Calculated properties

Formula  Symmetry  Functional  Result
Gd2TiMoO8  I-4  r²SCAN  ΔE_hull 0.0 meV atom⁻¹; cohesion energy 6.63 eV/atom; crystallographic density Dx 6.47 g/cm³
C₁₄H₁₂BBrF₄O₂  P1̄  r2SCAN+rVV10  average QTAIM atomic volume of C 10.5 Å3; average QTAIM atomic volume of H 6.1 Å3; average QTAIM atomic volume of B 1.0 Å3; average QTAIM atomic volume of O 14.9 Å3; average QTAIM atomic volume of Br 24.1 Å3; average QTAIM atomic volume of F 16.1 Å3